## ordered Hf0.5Ti0.5N [No. 123]
DFT-LDA results
Debye temperature ΘD from the average sound velocity: 654.8 K